Within RPBE//rev-vdW-DF2, the reaction Ru(Me-amd)2(CO)2* + H* → Ru(Me-amd)(CO)2* + HMe-amd* on Ru(0001) precovered with 10.1 H per nm² (1.59 nm² cell, HMe-amd: N,N'-dimethylacetamidine, Me-amd: N,N'-dimethylacetamidinate) (remark: the search may have missed a lower arrangement of the layer; the clean surface's value is doubtful; the barrier may be too low, as DFT didn't follow the whole path; DFT didn't follow the whole path; the clean surface's cell may differ in width) is found to have an energy of the transition state less that on the clean surface, both relative to the gas of 0.93 eV.

the surface reaction Mo(N(CH3)2)4(ads) → Mo(CH3NCH2)(N(CH3)2)3(ads) + H(ads) on Mo(110) at a preadsorbed O coverage of 11.4 nm⁻² (surface cell area 1.75 nm²) was studied in r2SCAN+rVV10//rev-vdW-DF2 (remark: the same calculation in rev-vdW-DF2 missed its lab check on clean surfaces' barriers; the layer has a lower arrangement that the search missed; it binds differently on the clean surface), where its energy of the transition state less that on the clean surface, both relative to the gas equals 2.18 eV.